Calculated properties

tetragonal ZrPt$_2$Ni in P4/mmm, tetragonal
functional: optPBE-vdW
elastic constant C13: 153.7 GPa
elastic constant C33: 293.1 GPa
elastic constant C44: 102.6 GPa
Poisson's ratio (Hill average): 0.307
longitudinal speed of sound in a polycrystal: 4.709 km/s
transverse speed of sound in a polycrystal: 2.485 km/s

tetragonal MgBeGe$_2$As$_4$ in I$\bar{4}$, tetragonal
functional: PBEsol
elastic constant C13: 49.35 GPa
elastic constant C33: 101.0 GPa
elastic constant C44: 44.55 GPa
Poisson's ratio (Hill average): 0.275
longitudinal speed of sound in a polycrystal: 4.973 km/s
transverse speed of sound in a polycrystal: 2.769 km/s

tetragonal Sr$_2$K$_2$NiO$_2$Te$_2$ in I4/mmm, tetragonal
functional: PBEsol
remark: not the ground state
elastic constant C13: 30.03 GPa
elastic constant C33: 78.87 GPa
elastic constant C44: 23.28 GPa
largest spin moment on one atom: 1.068 μB
Poisson's ratio (Hill average): 0.299
longitudinal speed of sound in a polycrystal: 4.028 km/s

trigonal CaCo$_2$O$_6$ in P$\bar{3}$1m, trigonal
functional: PBEsol
elastic constant C13: 76.67 GPa
elastic constant C33: 128.1 GPa
elastic constant C44: 49.29 GPa
largest spin moment on one atom: 1.118 μB
Poisson's ratio (Hill average): 0.308
longitudinal speed of sound in a polycrystal: 6.710 km/s